With WC, we obtain for rhombohedral CaNi2Ga [R-3m] a density of states within about 0.2 eV of the Fermi energy of 0.632 states/eV per atom and an average Fermi velocity of 4.439 10⁵ m/s.
Calculations on tetragonal Ir5Al4Ge [P4/mmm] (uniaxial [110] strain of +1%) with HISS yield a calculated bandgap of 0.0 eV.